DFT results

formula, space group, case, functional, calculated electronic band gap [eV]
SnPtS2Se2, C2/m, +0.8% uniaxial strain along [001], PBE0, 1.66